DFT results

Rh 5-atom cluster supported on TiN(111) with a complete O layer occupying the next layer of N sites, without surface reaction by RPBE (remark: the same calculation in r2SCAN+rVV10 missed its lab check; rests on an intact structure that is metastable against reacting with the surface; the program warned about an electronic state; an idealized termination) → energy of the heaped or upright form less the flat-lying form -0.92 eV
V_O–N complex near the a-HfO2/a-In3GaZn2O8 interface, 0.1 Å deep in a-HfO2, measured from interface 1 by TASK (remark: one site in one model; the same calculation in HSE06 missed its lab check) → transition level above valence band of amorphous In3GaZn2O8 (+1/-1) 0.87 eV